Calculated properties

Task: estimate the DFT-HSE06 result for a neutral N vacancy (site 1 of 5) in Ta5WCN5 (space group Pm) (24-atom cell).
Answer: N(E) within ~0.4 eV of E_F 0.178 states/eV per atom

Q: What does DFT-PBEsol give for Rh incorporated on the Al sublattice in NiAl2O4 (space group #141) (substituted fraction x = 1/8)?
A: The N(E) within ~0.4 eV of E_F is 0.361 states/eV per atom, the spin polarisation of the electronic states near the Fermi level is -97.92 %, the total spin magnetic moment of the cell is 8 μB and the largest single-site spin moment (m_max) is 1.524 μB.

Task: estimate the MS1 result for HfTiN2 (space group P63/mmc).
Answer: N(E) within ~0.4 eV of E_F 0.121 states/eV per atom

Task: estimate the DFT-r2SCAN result for a neutral Pt vacancy in Ca3Pt2Rh2Ge4 (space group Immm) (33-atom cell).
Answer: N(E) within ~0.4 eV of E_F 0.385 states/eV per atom

Task: estimate the DFT-PBEsol result for Cs2YbBrCl3 (space group Immm).
Answer: polycrystalline shear modulus in the Voigt-Reuss-Hill approximation 8.94 GPa, isotropic Young's modulus in the Voigt–Reuss–Hill (VRH) scheme 23.38 GPa, highest Γ-point phonon frequency of the simulation cell 244.9 cm^-1, mixing enthalpy with respect to I4/mmm Cs2YbCl4 and I4/mmm Cs2YbBr4 19.52 meV atom⁻¹, Poisson's ratio (Hill) 0.308 and polycrystalline longitudinal sound velocity 2.779 km s⁻¹

Q: What does HISS give for the CsSrBiBr6 (11-20) surface (space group #149) (3.8 Å thick film)?
A: The electron affinity is 3.72 eV.

Task: estimate the DFT (LDA) result for HfCoSi2 (space group #63) (remark: doubtful: it includes the strain energy of another functional's geometry).
Answer: formation energy from the elements -0.75 eV/atom

Task: estimate the DFT-r2SCAN result for As incorporated on the Ge sublattice (site 2 of 2) in Mo12PtGe3 (space group #47) (substituted fraction x = 1/6).
Answer: substitution energy 0.35 eV

Task: estimate the r2SCAN+rVV10 result for Nb2CrMn (space group #225).
Answer: N(E) within ~0.2 eV of E_F 0.818 states/eV per atom and mean magnitude of the group velocity on the Fermi surface 4.004 10⁵ m/s

Task: estimate the r2SCAN+rVV10 result for Sb incorporated on the Te sublattice (site 2 of 2) in Ta2MoSe4Te2 (space group #156) (substituted fraction x = 1/8).
Answer: a 3.467 angstrom, unit cell dimension c 20.73 angstrom, average bond length at the dopant site (3 nearest neighbors) 2.770 angstrom and volumetric strain based on volume per atom -0.299 %

Task: estimate the DFT-HSE06 result for Na2ThF6 (space group P321).
Answer: volume per atom 13.4 A^3/atom

Q: What does v2-sregTM give for the Ag4Si (001) surface (space group #114) (8.6 Å thick film)?
A: The work function Φ is 4.23 eV.

Q: What does WC give for TaBi6O12 (space group #148) (remark: doubtful: a reported test of magnetic order or of stability may not show what is said of it)?
A: The N(E) within ~0.4 eV of E_F is 0.416 states/eV per atom.

Q: What does DFT-r2SCAN give for Te incorporated on the I sublattice in ZrIBr2 (space group #40) (substituted fraction x = 1/8) (remark: doubtful: it includes the strain energy of another functional's geometry)?
A: The substitution energy is 0.28 eV.

Q: What does optB88-vdW give for W substituting for Ta in Ti3Ta2NbRu6 (space group P-3m1) (1 in 8) (remark: doubtful: it includes the strain energy of another functional's geometry)?
A: The substitution energy is 1.43 eV.

Task: estimate the DFT-r2SCAN result for a neutral vacancy on the P sublattice (site 3 of 4) in InAl2P3 (space group #146) (calculated in a cell of 48 atoms).
Answer: mean outward relaxation of the nearest neighbours around the defect -0.165 angstrom and largest host-atom relaxation distance 0.859 angstrom